r2SCAN predicts that Bi1 Sc1 Se1 (P4/nmm) has a unit-cell parameter a of 4.205 Å, a c of 8.492 Å, a calculated density of 7.362 g/cm^3, a mean nearest-neighbor separation of 2.775 Å and a mean Se–neighbor distance (5 nearest neighbors) of 2.959 Å. PBEsol predicts that a K substitutional on Ba (K_Ba) in Ba1 Pd5 (P6/mmm) (1 in 6) (remark: doubtful: two programs disagree under PBEsol) has a ΔE_sub of 2.53 eV.